Simulation summary

r2SCAN with HSE06 band edges run on gallium mononitride, Ga_i center, in the growth environment that most promotes this defect (remark: further charges may be stable) finished: charge-state +3 formation energy (E_F at the VB maximum) = 1.11 eV, charge-state 0 formation energy (E_F at the VB maximum) = 8.47 eV
HSE06 run on Sr2RhZrO6 in Fm-3m finished: largest magnitude of the magnetisation integrated over one Rh-centred atomic sphere = 0.64 Bohr magnetons